- oxygen vacancy in amorphous mixed Ga–Zn oxide, metal ratio Ga:Zn = 1:1, mean across sites: DD-PBE0 + transition-state theory with r2SCAN prefactors (remark: a learned potential made the glass; not checked against measurements; leaves out hops that are too fast for the theory, which lowers the mean) log10 of the vacancy jump rate in Hz at 250 °C, lowest-barrier jump, charge state +2 4.8, log10 of the vacancy jump rate in Hz at 400 °C, lowest-barrier jump, charge state +2 6.6